DFT results

Crystal; Space group; Method; Result
La4Zn3Ga; R-3m; r2SCAN meta-GGA; bulk modulus 50 GPa
Cr(Se2O5)(SeO4); Cc; r²SCAN shifted to the HSE06 gap; "refractive index at long wavelengths 2.03; electronic permittivity 4.12; refractive index at 589 nm 2.16; birefringence at long wavelengths 0.192; birefringence at 589 nm 0.344; onset of direct absorption at 1 per μm 1.90 eV"